Computed values

1. MnReSi (Pnma), double counting: fixed, kelvin: 600: PBEsol+DMFT at 600 K with a fixed double counting relative DMFT spectral weight of the magnetic ions at the poorer gap edge (taken as 0 for no gap or a gap set by a wide band) 0.0 %
2. nickel trifluoride (P312), double counting: following, kelvin: 600: PBEsol+DMFT at 600 K with no U on the anions relative DMFT spectral weight of the magnetic ions at the poorer gap edge (taken as 0 for no gap or a gap set by a wide band) 6 %